DFT results

r2SCAN+rVV10 run on BaAl2(CO3)2(OH)4·3H2O in P-1 finished: elastic stiffness constant C45 = -2.1 GPa, elastic stiffness constant C46 = 0.6 GPa, elastic stiffness constant C56 = -10.1 GPa
DFT (r2SCAN) run on intermetallic AgIn4Sn in No. 70 finished: Ag-4d N(EF) per eV per Ag atom = 0.056, In-5s N(EF) per eV per In atom = 0.13, In-5p N(EF) per eV per In atom = 0.31, Sn-5s N(EF) per eV per Sn atom = 0.087, Sn-5p N(EF) per eV per Sn atom = 0.50
r2SCAN+U run on Na2CoSi4O10 in No. 2 finished: elastic stiffness constant C45 = -5.1 GPa, elastic stiffness constant C46 = -1.3 GPa, elastic stiffness constant C56 = -1.1 GPa
DFT (r2SCAN) run on intermetallic Mg8Ag6Sn in No. 148 finished: average Bader charge of Mg = 1.47 e, average Bader charge of Ag = -1.92 e, average Bader charge of Sn = -0.21 e
r2SCAN+rVV10 run on C13H12MnN8 in No. 2 finished: average Bader charge of Mn = 1.53 e, average Bader charge of C = 0.14 e, average Bader charge of N = -0.54 e, average Bader charge of H = 0.07 e
DFT (r2SCAN) run on lanthanum niobium iridium germanide (La2NbIr3Ge4) in No. 115 finished: Ir 5d orbital occupancy per atom = 8.0, Ir 5d-band center vs. EF (occupied states) = -2.85 eV, Ge 4s orbital occupancy per atom = 1.3, Ge 4s-band center vs. EF (occupied states) = -9.18 eV, Ge 4p orbital occupancy per atom = 2.8, Ge 4p-band center vs. EF (occupied states) = -3.54 eV
r2SCAN+rVV10 run on cesium silver thorium selenide (CsAgThSe3) in No. 63 finished: electric field gradient Vzz at Th = 11.8 ×10²¹ V/m², ηQ(Th) = 0.92, modulus of the thorium nuclear quadrupole coupling e²Qq/h = 891 MHz, highest-frequency Th NQR line = 239 MHz
DFT (r2SCAN) run on lanthanum gold silicide (La3Au4Si2) in No. 12 finished: imaginary part of the interband dielectric function at 3 eV = 8.2, imaginary part of the interband dielectric function at 5 eV = 9.6
DFT (r2SCAN) run on CoSb2-type IrN2 finished: electron effective mass in a direction tilted 11 degrees from the perpendicular to the ab plane = 0.85 m_e, electron effective mass at 11° from the a axis = 1.6 m_e, electron m* (∥ b) = 9.6 m_e
r2SCAN+rVV10 run on RbPuSiS4 in No. 2 finished: magnetisation μ0M = 0.32 T
hybrid DFT (HSE06) run on rubidium strontium tantalum oxide (RbSr2Ta3O10) in No. 123 finished: computed band gap = 3.54 eV
DFT (r2SCAN) run on intermetallic Sr2Ag3InGa4 in No. 115 finished: electric field gradient Vzz at Sr = 2.49 ×10²¹ V/m², ηQ(Sr) = 0.36, modulus of the strontium nuclear quadrupole coupling e²Qq/h = 18.3 MHz, highest-frequency Sr NQR line = 3.02 MHz, electric field gradient Vzz at In = -4.93 ×10²¹ V/m², ηQ(In) = 0.00
DFT (r2SCAN) run on Ba2GeSi3 in No. 69 finished: V/N = 26.3 Å³ per atom
DFT (r2SCAN) run on intermetallic MnPd2Cu in No. 139 (remark: metallic, and in good metals electrons carry most of the heat) finished: bulk/shear modulus ratio = 3.06, longitudinal sound velocity = 4.76 km/s, transverse speed of sound = 2.27 km/s, average acoustic velocity = 2.55 km/s, characteristic Debye temperature Θ = 315 K, minimum lattice thermal conductivity = 0.89 W/mK
r2SCAN+rVV10 run on RbKGeSe2S in C2/m finished: electron effective mass for density of states calculations = 1.0 m_e, effective density of states for electrons at T = 300 K = 2.6e+19 cm⁻³, energy separation to the next conduction band = 0.75 eV, hole effective mass mh* = 2.1 m_e, density of states effective mass of holes = 3.1 m_e, valence band effective density of states Nv at 300 K = 1.4e+20 cm⁻³
DFT (r2SCAN) run on α-Zr2N2S finished: modulus of the nitrogen nuclear quadrupole coupling e²Qq/h = 0.313 MHz, highest-frequency N NQR line = 0.235 MHz, electric field gradient Vzz at S = 2.63 ×10²¹ V/m², ηQ(S) = 0.00, modulus of the sulfur nuclear quadrupole coupling e²Qq/h = 4.42 MHz, highest-frequency S NQR line = 2.21 MHz
hybrid DFT (HSE06) run on potassium cadmium oxide (K6CdO4) in No. 186 finished: computed minimum vertical gap between the valence and conduction bands = 3.03 eV, computed band gap with SOC = 3.01 eV
r2SCAN shifted to the HSE06 gap run on gallium vanadium molybdenum sulfide (GaVMo3S8) in No. 160 finished: static index of refraction (electronic only) = 3.81, ε∞ = 14.5, index of refraction n for 589 nm light = 3.56, long-wavelength birefringence = 0.387, birefringence at 589 nm = 0.126, photon energy at which the direct absorption coefficient reaches 1 μm⁻¹ = 0.67 eV
DFT (r2SCAN) run on ScNi4Ga2 in Fmmm finished: Ni–Ga nearest-neighbor distance = 2.33 Å, minimum Ni–Ni interatomic distance = 2.44 Å, Sc–Ni nearest-neighbor distance = 2.49 Å
DFT (r2SCAN) run on calcium indium oxide (Ca6In2O) in No. 225 finished: average Bader charge of Ca = 1.25 e, average Bader charge of In = -2.67 e, average Bader charge of O = -1.58 e
r2SCAN+rVV10 shifted to the HSE06 gap run on C6H18Cl2N2O4 in No. 1 finished: refractive index at 589 nm in a direction 54° from the a axis = 1.58, refractive index at 589 nm for light polarized at 43° to b = 1.61, refractive index at 589 nm at 30° to the c axis = 1.62
DFT (r2SCAN) run on HgRuF6 in P-1 finished: hole effective mass at 6° from the a axis = 3.4 m_e, hole effective mass along a direction 7° from [111] = 6.9 m_e, hole effective mass along a direction 12° from [01−1] = 23 m_e
DFT (r2SCAN) run on intermetallic Y12Fe6Sn in No. 204 finished: average volume of yttrium atoms by Bader partitioning = 20.8 Å³, average volume of iron atoms by Bader partitioning = 28.1 Å³, average volume of tin atoms by Bader partitioning = 48.2 Å³
r2SCAN+U run on K3NpO2F5 in No. 141 finished: K 3p orbital occupancy per atom = 6.0, normalized first moment of the occupied K 3p projected density of states about the VBM = -10.99 eV, Np 6d orbital occupancy per atom = 1.5, normalized first moment of the occupied Np 6d projected density of states about the VBM = -3.48 eV, Np 5f orbital occupancy per atom = 3.5, normalized first moment of the occupied Np 5f projected density of states about the VBM = -1.64 eV